Formula & Symmetry & Method & Result \\
\hline
monoclinic NaSr$_{2}$ReO$_{6}$ & P2$_{1}$/c, No. 14 & r2SCAN & energy above hull 0.0 meV/atom; cohesive energy 5.45 eV/atom; density 5.92 g/cm³; formation energy with spin-orbit coupling -2.520 eV/atom \\
TlCd3Cl7 & C2/m & r²SCAN+rVV10 & formation energy -1.35 eV/atom \\
Nb7S12 & C2/m & r²SCAN+rVV10 & mean Bader charge (Nb) 1.61 e; mean Bader charge (S) -0.94 e \\
tetragonal Rb$_{2}$CeCoO$_{4}$ & I$\bar{4}$, No. 82 & r²SCAN+U shifted to the HSE06 gap & onset of direct absorption at 1 per μm 2.86 eV; calculated onset above band gap 0.09 eV; onset of direct absorption at 10 per μm 3.06 eV; direct absorption at 589 nm 0.00 per μm; efficiency of an ideal solar cell 0.5 μm thick by direct absorption 6.2 % \\